| Crystal | Space group | Case | Method | Remark | Result | measured |
|---|---|---|---|---|---|---|
| K$_2$TaNbO$_6$ | No. 38 | neutral oxygen self-interstitial, 30-atom cell | r²SCAN | - | displacement d$_{max}$ of the most displaced host atom 0.700 Å | - |
| Sn$_2$Si$_2$CGe$_3$ | No. 25 | gallium dopant on a tin site (next to 2 C), 12.5% Ga | PBEsol | doubtful: the cell isn't fully relaxed | DOS within ~0.4 eV of E$_F$ 0.179 states/eV per atom | - |
| K$_2$PtC$_2$ | - | film, in (11-20) orientation,, about 10 Å thick (on the ordered crystal's own axes) | LDA | - | ionization potential 2.62 eV | - |
| gallium mononitride | - | indium dopant on a gallium site, 1 in 18 | PBE | - | calculated largest energy gap near the Fermi level 1.521 eV; calculated E$_{gap}$ (HOMO-LUMO) 1.521 eV | undoped GaN (2H, P63mc): band gap = 3.4 eV |
| WMoN2 | P3m1 | (11-20) surface, 8.8 Å film | SevenNet-l3i5 (machine-learned potential) | - | surface energy per unit area 1.22 J/m^2 | - |
| rutile vanadium(IV) oxide | - | (100) surface, 11.3 Å film | r²SCAN | - | mean nearest-neighbour distance 1.849 Å; film thickness (nucleus to nucleus) 11.04 Å; minimum nearest-neighbour distance 1.739 Å | - |
| InAlAs$_2$ | No. 8 | - | PBEsol | - | E$_{form}$ -0.30 eV per atom | - |
| potassium yttrium tetrafluoride | No. 166 | (11-20) surface, 6.0 Å film | PBEsol | - | surface energy per unit area 0.40 J/m^2 | - |
| B20 nickel monosilicide | No. 198 | neutral nickel on the silicon site, 32-atom cell, Ni-rich | PET-OMat-S (machine-learned potential) | - | defect formation enthalpy ΔH$_f$ -2.23 eV | - |
| MgCdZn$_2$O$_4$ | No. 38 | - | vdW-DF-cx | - | reciprocal of the direction-averaged inverse hole effective mass 0.532 m0 | - |
| MgZnF$_4$ | No. 65 | - | PBE | - | effective mass of electrons 0.51 m0 | - |
| L10 FeNi | No. 123 | (110) surface, 7.0 Å film | PBEsol | - | work function 4.74 eV | - |
| α-cristobalite SiO2 | P41212 | (001) surface, 8.6 Å film | PBE | - | calculated E$_{gap}$ 3.80 eV | bulk SiO2 (amorphous, fused silica): band gap = 9.0 eV (298 K) |
| MoSi$_4$C$_5$ | No. 156 | nitrogen dopant on a carbon site (site 5 of 5), 5% N | PBEsol | - | DOS within ~0.4 eV of E$_F$ 0.253 states/eV per atom | - |
| Bi2InSbTe6 | Pm | - | PBE+D3(BJ) | - | average interlayer spacing 9.954 Å | - |
| CdZnO$_2$ | No. 160 | (11-20) surface, 6.7 Å film | PBE+D3(BJ) | - | calculated direct band gap 1.054 eV | - |